Computed values

Substitutional germanium on the silicon site in rubidium gold silicide (RbAu3Si) [No. 146] (1 out of 7) was studied in r2SCAN+rVV10, where its substitution energy E_sub equals 0.2 eV. Within LDA, a neutral oxygen vacancy (next to 1 Zr) in lanthanum zirconium oxide (La6ZrO12) [No. 148] (38-atom simulation cell) is found to have a N(E) within ~0.4 eV of EF of 0.840 states/eV per atom. Within r2SCAN+D3(BJ), substitutional lithium on the magnesium site (site 3 of 3) in intermetallic Mg2Pt3Al [No. 65] (1 out of 12) (remark: doubtful: it includes the strain energy of another functional's geometry) is found to have a substitution energy E_sub of 0.3 eV. Within MACE-MPA-0 (machine-learned potential), RbHI2 [No. 140] is found to have an enthalpy of formation of -0.9 eV per atom.